First-principles data

formula & symmetry & system & theory & remark & result \\
\hline
KNaBeGeCl$_{6}$ & R3 & - & PBEsol & doubtful & orientationally averaged effective hole mass (harmonic average) 3.754 m_e \\
D019 WIr$_{3}$ & - & - & PBEsol & - & density of electronic states g(E) within roughly 0.4 eV on either side of the Fermi level 0.563 states/eV per atom \\
Nb2O5 & P-1 & Co substituting for Nb, 1 in 8 & r²SCAN & - & net μ$_{spin}$ per cell 4 μ_B; max. atomic spin moment m$_{s}$ 2.230 μ_B \\
Al4B3P3As4 & R3m & neutral As vacancy (site 3 of 4), 56-atom cell, from the pure elements & r²SCAN & - & defect formation enthalpy ΔH$_{f}$ 2.71 eV \\
La$_{2}$TaIr$_{3}$Si$_{4}$ & P-4m2 & Nb substitutional on Ta (Nb$_{Ta}$), 1 out of 4 & PBEsol & - & substitutional energy -0.09 eV \\
HfTa2Nb2 & R-3m & (11-20) surface, 11.7 Å film & r²SCAN & - & work function 4.59 eV \\
Nb$_{4}$AlC$_{2}$P & P-6m2 & Hg substitutional on Al (Hg$_{Al}$), 1 out of 4 & rMS-RPBEl & - & density of electronic states g(E) within roughly 0.4 eV on either side of the Fermi level 0.380 states/eV per atom \\
Ti7Bi & I4/mmm & neutral Ti-on-Bi antisite, 32-atom cell & r²SCAN & - & average outward movement of the atoms coordinating the defect site -0.105 angstrom; displacement d$_{max}$ of the most displaced host atom 0.206 angstrom \\